DFT results

Y3Ir2PtIn2Sn in Amm2; r²SCAN; density of states at the Fermi level with spin-orbit coupling: 0.69 per eV per atom
BiSnSr2P in P21/m; r2SCAN+rVV10; principal component of the electric field gradient at the phosphorus site: 6.86 ×10²¹ V/m²; quadrupole asymmetry parameter for phosphorus: 0.01
Pu3AgLi4S8 in R-3m; r²SCAN; Li–S nearest-neighbor distance: 2.69 Å; Pu–S nearest-neighbor distance: 2.71 Å; Ag–S nearest-neighbor distance: 2.77 Å
Au9Pt3Sr in C2/m; r²SCAN; avg. Im ε_inter for λ from 800 to 2500 nm: 35
Cu2Tl2KBr7 in I4/mmm; r2SCAN+rVV10; density of states at the Fermi level with spin-orbit coupling: 0.22 per eV per atom
Th2PbN2 in I4/mmm; r²SCAN; reflectivity (450 nm): 40 %; reflectivity (550 nm): 25 %; reflectivity (633 nm): 16 %; reflectivity (650 nm): 17 %
SrPd6In6 in Immm; r²SCAN; Sr 4d partial density of states at the Fermi level per eV per Sr atom: 0.51; Pd 4d partial density of states at the Fermi level per eV per Pd atom: 0.41; In 5s partial density of states at the Fermi level per eV per In atom: 0.069; In 5p partial density of states at the Fermi level per eV per In atom: 0.59
Nb2HfSb in Cmcm; r²SCAN; volume-normalised absorption cross-section of a small spherical particle in water over 400–700 nm: 12 μm²/μm³; volume-normalised absorption cross-section of a small spherical particle in water over 700–1350 nm: 4.7 μm²/μm³